Simulation summary

At the LDA level, a nanosheet of SeTeTi (space group P3m1) (number of layers: 5) shows a density of electronic states g(E) within roughly 0.2 eV on either side of the Fermi level of 0.433 states/eV per atom.